Calculated properties

Q: What does r2SCAN give for the (113) ω-RuCu$_2$Al$_7$ surface?
A: The work function is 4.38 eV.